First-principles data

Task: estimate the r2SCAN+rVV10 result for ScGe₃As₅ (P3m1, No. 156).
Answer: magnetic moment 0.00 μB per atom